First-principles data

Task: estimate the LAK result for In2AlP2Sb (No. 156) (at the lattice parameters of In2AlAs2Sb) (remark: doubtful: so small a gap may close between the k-points).
Answer: computed band gap 0.06 eV